Simulation summary

At the HSE06 level, Mn4CN in Fdd2 (remark: doubtful) shows a density of states N(E) averaged over approximately E_F ± 0.4 eV of 0.328 states/eV per atom, a spin polarization near the Fermi level of -17.77 %, a max. atomic spin moment m_s of 3.562 μB and a mixing enthalpy with respect to Pnnm Mn2N and Pnnm Mn2C of 86.88 meV atom⁻¹. According to PBEsol, Cu4Zn2Si2Se5S3 in P1 (+2.25% shear strain between [001] and [100]) (remark: doubtful) has a mean high-frequency relative permittivity of 8.783 and a zero-frequency electronic refractive index (directional average) of 2.964.